compound  space group  theory  result
Sr3Al2Sn3  Cmcm  r2SCAN meta-GGA  states at the Fermi level per eV per atom of its element (Sr 4d) 0.19; states at the Fermi level per eV per atom of its element (Al 3p) 0.099; states at the Fermi level per eV per atom of its element (Sn 5s) 0.019; states at the Fermi level per eV per atom of its element (Sn 5p) 0.16
FeV3S6 (iron vanadium sulfide)  P6322  r2SCAN meta-GGA  states at the Fermi level per eV per atom of its element (Fe 3d) 0.49; states at the Fermi level per eV per atom of its element (V 3d) 0.96; states at the Fermi level per eV per atom of its element (S 3p) 0.098
Sr8Rh3IrO16 (strontium rhodium iridium oxide)  I-4  r2SCAN meta-GGA  states at the Fermi level per eV per atom of its element (Sr 4d) 0.034; states at the Fermi level per eV per atom of its element (Rh 4d) 1.08; states at the Fermi level per eV per atom of its element (Ir 5d) 2.11; states at the Fermi level per eV per atom of its element (O 2p) 0.21
Sc4MgRu intermetallic  P4/mmm  r2SCAN meta-GGA  states at the Fermi level per eV per atom of its element (Sc 3d) 0.65; states at the Fermi level per eV per atom of its element (Ru 4d) 0.24
Mg10Zn3Ga3 intermetallic  P-62m  r2SCAN meta-GGA  states at the Fermi level per eV per atom of its element (Zn 3d) 0.005; states at the Fermi level per eV per atom of its element (Ga 4s) 0.053; states at the Fermi level per eV per atom of its element (Ga 4p) 0.61
Ti2Ni3Zn2 intermetallic  R-3m  r2SCAN meta-GGA  states at the Fermi level per eV per atom of its element (Ti 3d) 0.78; states at the Fermi level per eV per atom of its element (Ni 3d) 0.35; states at the Fermi level per eV per atom of its element (Zn 3d) 0.006
Ca2Cu4GaGe3  P-4m2  r2SCAN meta-GGA  states at the Fermi level per eV per atom of its element (Ca 3d) 0.32; states at the Fermi level per eV per atom of its element (Cu 3d) 0.14; states at the Fermi level per eV per atom of its element (Ga 4s) 0.084; states at the Fermi level per eV per atom of its element (Ga 4p) 0.38; states at the Fermi level per eV per atom of its element (Ge 4s) 0.041; states at the Fermi level per eV per atom of its element (Ge 4p) 0.52
Sr2EuTeO6  P21/c  r2SCAN meta-GGA  states at the Fermi level per eV per atom of its element (Sr 4d) 0.004; states at the Fermi level per eV per atom of its element (Eu 5d) 0.002; states at the Fermi level per eV per atom of its element (Eu 4f) 0.99; states at the Fermi level per eV per atom of its element (Te 5s) 0.005; states at the Fermi level per eV per atom of its element (Te 5p) 0.002; states at the Fermi level per eV per atom of its element (O 2p) 0.004
KInGe (potassium indium germanide)  P4/nmm  r2SCAN meta-GGA  states at the Fermi level per eV per atom of its element (In 5s) 0.055; states at the Fermi level per eV per atom of its element (In 5p) 0.078; states at the Fermi level per eV per atom of its element (Ge 4s) 0.008; states at the Fermi level per eV per atom of its element (Ge 4p) 0.41
MnIrTe4 (manganese iridium telluride)  P2/m  r²SCAN+rVV10  states at the Fermi level per eV per atom of its element (Mn 3d) 0.16; states at the Fermi level per eV per atom of its element (Ir 5d) 0.34; states at the Fermi level per eV per atom of its element (Te 5s) 0.009; states at the Fermi level per eV per atom of its element (Te 5p) 0.38
La2Cu4InAl3  P-4m2  r2SCAN meta-GGA  states at the Fermi level per eV per atom of its element (La 5d) 1.33; states at the Fermi level per eV per atom of its element (La 4f) 0.084; states at the Fermi level per eV per atom of its element (Cu 3d) 0.15; states at the Fermi level per eV per atom of its element (In 5s) 0.033; states at the Fermi level per eV per atom of its element (In 5p) 0.49; states at the Fermi level per eV per atom of its element (Al 3p) 0.68
Y2Ga3  Fdd2  r2SCAN meta-GGA  states at the Fermi level per eV per atom of its element (Y 4d) 0.99; states at the Fermi level per eV per atom of its element (Ga 4s) 0.034; states at the Fermi level per eV per atom of its element (Ga 4p) 0.29